Simulation summary

* α-Sr2VO4 (space group I4/mmm), +3% biaxial strain in the (001) plane: r2SCAN meta-GGA average DOS within approximately ±0.2 eV of the Fermi level 0.470 states/eV per atom, spin polarization around the Fermi energy 99.94 %, largest local magnetic moment (spin contribution) 0.875 μB, E_strain 16.87 meV per atom
* Al4BSb5 (space group Imm2, no. 44): PET-OMAD-S (machine-learned potential) volume per atom 27 Å^3/atom
* Cd4ZnS5 (space group I-4m2): PET-OMat-S+D3(BJ) (machine-learned potential) volume per atom 24 Å^3/atom
* YScInN3 (space group P3m1), -1.5% biaxial strain in the (10-10) plane: DD-RSH-CAM computed VBM–CBM gap 2.3 eV